{"formula": "TaW3S4Se4", "sg": "P3m1, no. 156", "case": "neutral S(W) center (site 3 of 3), 36-atom supercell, referenced to the pure elements", "xc": "DFT (PBEsol)", "remark": "doubtful: it includes the strain energy of another functional's geometry", "energy of formation [eV]": 4.81}
{"formula": "Sc2InN3", "case": "(001)-oriented slab, ~10 Å slab cut parallel to {110} of the cubic parent structure, with Y occupying the outermost Sc sites", "xc": "HSE06 hybrid DFT", "VBM depth below vacuum [eV]": 3.26}
{"formula": "BP", "sg": "I-4m2, no. 119", "case": "neutral V(B) center, 32-atom supercell at +1.6% equibiaxial strain parallel to (001), P-rich growth conditions", "xc": "DFT-LDA", "remark": "doubtful: it includes the strain energy of another functional's geometry", "energy of formation [eV]": 3.10}
{"formula": "InGa2P2As", "sg": "Cm, no. 8", "case": "neutral V(In) center, 36-atom supercell, referenced to the pure elements", "xc": "r2SCAN meta-GGA", "energy of formation [eV]": 4.42}